DFT results

crystal & symmetry & system & functional & remark & result \\
\hline
rutile GeO2 & P42/mnm & interstitial Cu & r2SCAN with HSE06 band edges & a lower state may be missing; less sure for a partly filled d or f shell; an unsure finite-size correction; the host's gap may be too narrow & (2+/3+) CTL above the VBM 0.36 eV; (2+/3+) CTL below the CBM 3.39 eV \\
alpha-Al2O3 & R-3c & W on Al's site, net spin 1 μB at charge +2 and 2 μB at charge +1 & DD-r2SCAN & a lower state was found & (+/2+) CTL above the VBM 3.97 eV; (+/2+) CTL below the CBM 6.18 eV \\
hexagonal lanthanum sesquioxide & - & C-on-O substitution (C$_{O}$), net spin 1 μB at charge +3 and 2 μB at charge +2, in a metastable form at charge +2 & hybrid DFT (HSE06) & one charge is never the lowest (negative U) & (2+/3+) CTL above the VBM 4.06 eV; (2+/3+) CTL below the CBM 1.18 eV \\
Aurivillius-phase strontium bismuth tantalum oxide & #36 & Au interstitial defect (Au$_{i}$) & hybrid DFT (HSE06) & a lower state may be missing; spin-orbit coupling matters here, and is left out; less sure for a partly filled d or f shell; the host's gap is unsure; this method missed its lab check & (+/3+) CTL above the VBM 1.63 eV; (+/3+) CTL below the CBM 2.12 eV \\